First-principles data

| compound | symmetry | method | calculated bandgap energy [eV] |
|---|---|---|---|
| Sr2RuCuO6 | No. 87 | HISS | 0.00 |